{"compound": "ordered GeS0.5Te0.5", "space_group": "P4/mmm", "method": "PET-MAD-S 1.6 (machine-learned potential)", "ΔHf [eV/atom]": 0.00}
{"compound": "Hf3NbO8", "space_group": "Pmm2", "method": "PBEsol", "ΔHf [eV/atom]": -3.33}
{"compound": "AlAs3Ga3Sb", "space_group": "Cm", "method": "r²SCAN", "ΔHf [eV/atom]": -0.41}
{"compound": "AsGa2N", "space_group": "R3m", "method": "PBE", "ΔHf [eV/atom]": -0.04}
{"compound": "FeTa2Tc3", "space_group": "P63/mmc", "method": "PBE", "ΔHf [eV/atom]": -0.16}
{"compound": "InO3Sc", "space_group": "R32", "method": "LDA", "ΔHf [eV/atom]": -2.84}
{"compound": "Ge2SSe", "space_group": "Amm2", "method": "r²SCAN", "remark": "doubtful: it includes the strain energy of another functional's geometry", "ΔHf [eV/atom]": -0.15}
{"compound": "CdO4Sn2Zn", "space_group": "P4mm", "method": "r²SCAN", "remark": "doubtful: it includes the strain energy of another functional's geometry", "ΔHf [eV/atom]": -1.21}
{"compound": "Ag2NiGeO4", "space_group": "Pmm2", "method": "PBEsol", "ΔHf [eV/atom]": -0.87}
{"compound": "SSn6", "space_group": "P-31c", "method": "rev-vdW-DF2", "ΔHf [eV/atom]": -0.08}
{"compound": "HfSi4Ti2W", "space_group": "Pm", "method": "PET-MAD-S 1.6 (machine-learned potential)", "ΔHf [eV/atom]": -0.61}
{"compound": "MoS2Se2Ti", "space_group": "P-6m2", "method": "PBE", "remark": "doubtful: it includes the strain energy of another functional's geometry", "ΔHf [eV/atom]": -0.91}